Simulation summary

At the DFT (r2SCAN) level, NbSi4Ti in #38 shows a ρ_calc of 4.825 g/cm3, an average nearest-neighbor distance ⟨d_NN⟩ of 2.505 Å, an a-axis lattice constant of 3.583 Å, a lattice parameter b of 3.534 Å, a c lattice constant of 13.76 Å and a mean distance between the niobium site and the 10 closest atoms of 2.712 Å.
According to hybrid DFT (HSE06), AgGa5S4Se4 in #111 has a ρ_calc of 4.481 g/cm3, an average nearest-neighbor distance ⟨d_NN⟩ of 2.364 Å, an a-axis lattice constant of 5.377 Å, a c lattice constant of 11.54 Å and an average distance d_avg from Ga to the 4 nearest atoms of 2.357 Å.
At the DFT (r2SCAN) level, ordered Zn0.5Cd0.5Se0.75Te0.25 in #6 shows a ρ_calc of 5.500 g/cm3, an average nearest-neighbor distance ⟨d_NN⟩ of 2.552 Å, an a-axis lattice constant of 7.032 Å, a lattice parameter b of 4.229 Å, a c lattice constant of 7.311 Å and a conventional unit cell angle β of 90.04 deg.
At the DFT (r2SCAN) level, CuIr2Rh in #119 shows a ρ_calc of 16.98 g/cm3, an average nearest-neighbor distance ⟨d_NN⟩ of 2.667 Å, an a-axis lattice constant of 3.772 Å, a c lattice constant of 7.576 Å and a mean distance between the copper site and the 12 closest atoms of 2.671 Å.
According to DFT (r2SCAN), C2PbSi8Sn in #1 has a ρ_calc of 4.338 g/cm3, an average nearest-neighbor distance ⟨d_NN⟩ of 2.125 Å, an a-axis lattice constant of 6.526 Å, a lattice parameter b of 6.551 Å, a c lattice constant of 6.565 Å and an average distance d_avg from C to the 4 nearest atoms of 2.057 Å.
At the DFT (r2SCAN) level, Al3Rh in #223 shows a ρ_calc of 5.281 g/cm3, an average nearest-neighbor distance ⟨d_NN⟩ of 2.508 Å, an a-axis lattice constant of 4.872 Å and a mean distance between the rhodium site and the 12 closest atoms of 2.723 Å.
According to DFT (PBEsol), Gd3K2RbS6 in #12 has a ρ_calc of 4.386 g/cm3, an average nearest-neighbor distance ⟨d_NN⟩ of 2.866 Å, an a-axis lattice constant of 7.015 Å, a lattice parameter b of 12.15 Å, a c lattice constant of 7.717 Å and a conventional unit cell angle β of 107.6 deg.
According to DFT (r2SCAN), YInS3 in Pnma has a ρ_calc of 4.502 g/cm3, an average nearest-neighbor distance ⟨d_NN⟩ of 2.601 Å, an a-axis lattice constant of 7.061 Å, a lattice parameter b of 9.672 Å, a c lattice constant of 6.479 Å and a d_avg (S site to first-shell neighbours) of 2.667 Å.